When Sr₂EuAsCl₃ in No. 123 is calculated with r²SCAN+U, the mean atomic spin moment of europium including its induced spin density is 6.98 Bohr magnetons.
We ran DFT-r2SCAN on scheelite-type RbOsO₄ and found that its magnitude of the Os spin magnetic moment with spin-orbit coupling is 0.29 Bohr magnetons.
We ran DFT-r2SCAN on Sr₂La₃NpN₆ in No. 12 and found that its electron density-of-states effective mass is 1.4 m_0, its conduction band effective density of states N_c at 300 K is 4.3e+19 cm^-3, its E(next same-spin CB) − E(lowest CB) is 0.48 eV, its effective mass of a hole (m*_h) is 6.5 m_0, its m_dh* is 7.8 m_0 and its 300 K effective density of valence-band states N_V is 5.4e+20 cm^-3.
When C₂₈H₃₂NiP₂S₂ in No. 2 is calculated with r²SCAN+rVV10, the ΔH_f is -0.06 eV per atom.
When C₂₂H₁₂F₈N₆NiO₂ in No. 2 is calculated with DFT-HSE06, the calculated minimum vertical gap between the valence and conduction bands is 2.88 eV and the calculated band-gap energy (incl. SOC) is 2.85 eV.
We ran r²SCAN+rVV10 shifted to the HSE06 gap on CsAgPmCl₅ in No. 15 and found that its refractive index at 589 nm for light polarized at 34° to a is 1.72, its refractive index at 589 nm at 51° to the c axis is 1.76 and its refractive index along the b axis at 589 nm is 1.76.
When YRh₆In₅ in No. 65 is calculated with DFT-r2SCAN, the ħω_p is 3.57 eV, the √⟨v_F²⟩ is 5.09 ×10⁵ m/s, the ρλ is 21.6 ×10⁻¹⁶ Ω m², the lowest plasma frequency ω_p is 3.35 eV, the ω_p,max is 3.72 eV and the product of bulk resistivity and mean free path (ρ_0λ) along the optimal axis is 16.4 ×10⁻¹⁶ Ω m².
When NaCrZr₂F₁₁ in No. 12 is calculated with r²SCAN+U, the hull distance is 14 meV per atom and the density ρ is 3.55 g cm⁻³.
When YFe₄Al in No. 216 is calculated with DFT-r2SCAN, the J_s is 1.21 T and the spin polarization ratio at the Fermi level is -49 %.
When RuO₂ (ruthenium(IV) oxide) in No. 60 is calculated with DFT-r2SCAN, the d(log moment)/d(log volume) is 1.55 and the bulk modulus is 245 GPa. Experimentally, RuO2 (P42/mnm) has a bulk modulus of 270 GPa.
When LaMgCu2 in Pmmn is calculated with DFT-r2SCAN, the unscreened Drude ħω_p is 3.90 eV, the smallest principal value of unscreened ħω_p is 3.00 eV, the lowest plasmon energy ħω_pl is 11.83 eV, the plasmonic FOM (−Re ε/Im ε) at 633 nm is 0.35, the opaque-surface solar absorptance α_sol is 38 % and the luminous transmittance T_lum for a 10 nm thin film is 31 %.
When PrMo₂Si₂C in No. 123 is calculated with DFT-r2SCAN, the interband imaginary permittivity ε″ at 0.5 eV is 44, the interband imaginary permittivity ε″ at 0.75 eV is 33, the interband imaginary permittivity ε″ at 1 eV is 30, the interband imaginary permittivity ε″ at 1.25 eV is 26, the interband imaginary permittivity ε″ at 1.5 eV is 24 and the interband imaginary permittivity ε″ at 2 eV is 21.
We ran r²SCAN+rVV10 shifted to the HSE06 gap on C₈H₈N₈O₇ in No. 2 and found that its index of refraction at 30° to the b-axis for a wavelength of 589 nm is 1.56, its refractive index at 589 nm for light polarized at 57° to a is 2.16 and its refractive index at 589 nm at 32° to the c axis is 2.26.
When K2CeAcSe4 in P2/m is calculated with r²SCAN+rVV10, the closest Ce–Se contact distance is 3.01 Å, the closest Ac–Se contact distance is 3.10 Å and the closest K–Se contact distance is 3.30 Å.
When Nb₂Fe₃Ru in No. 194 is calculated with DFT-r2SCAN, the energy width ΔE of the hyperbolic window is 0.00 eV and the absorptive part ε_2 of the interband dielectric function averaged from 800 to 2500 nm is 69.
When CaLa3Mg4 in Pmmm is calculated with DFT-r2SCAN, the density of states at the Fermi energy is 0.86 per eV per atom.